compound, symmetry, theory, result
Li2BaZnAs2, P2_1/c, r2SCAN+rVV10, mean atomic volume 21.0 Å^3/atom
NaAgAl2Cl8, I-4, r2SCAN+rVV10, energy relative to competing phases 18 meV/atom